First-principles data

K2BiF5 (potassium pentafluorobismuthate(III)) (space group No. 63); r2SCAN; self-trapping energy for holes: 1.35 eV; single-particle level of the hole polaron measured from the VBM: 3.04 eV
4H-SiC crystal grown in hydrogen (10^−1 bar, 1950 °C, anion share 0.5) with Al incorporated at 10^19.58 cm⁻³; HSE06 defect energies in mass action (remark: hydrogen from H2 or its compound with the anion, whichever gives it the lower chemical potential); log₁₀ of the hole density in cm⁻³: 18.40; log₁₀ of the concentration of compensating charges in cm⁻³: 16.37; dopant supersaturation: -0.281 eV
KCdP (space group P4/nmm); HSE06; theoretical min. direct gap: 1.29 eV
CsLa2Au3Si3 (space group P-6m2); PBE; net spin moment: 0.00 Bohr magnetons per atom
SnO:Na ([Na] = 10^19.55 cm⁻³, growth temperature 550 °C, anion share 1); VASP (PBEsol) (remark: in holes, at the solubility limit); log10 of the doping limit in cm⁻³: 19.46
ZnSnCl6 (space group P312), (20-21) surface; r2SCAN+rVV10 (remark: perhaps lowered by a distortion); γ_surf: 0.27 J/m2
CuLi3O2 (space group No. 72); rev-vdW-DF2; net spin moment: 0.00 Bohr magnetons per atom
CeRuC2 (space group Amm2); r2SCANh; volume per atom: 14.4 A^3/atom
Ir3YB2 (space group No. 12), (001) facet; r2SCAN; E_vac − E_F: 2.23 eV
TaO(PO4) (space group P4/n); r2SCAN+rVV10; E_f: -2.83 eV atom⁻¹
MoS2:Nb ([Nb] = 10^19.78 cm⁻³, growth temperature 400 °C, anion share 0.3); HSE06 defect energies with mass action (remark: in holes, at the solubility limit); log10 of the doping limit in cm⁻³: 18.34
Ni2ZrEr2 (space group No. 148); r2SCAN (remark: 4f moments left out); net spin moment: 0.00 Bohr magnetons per atom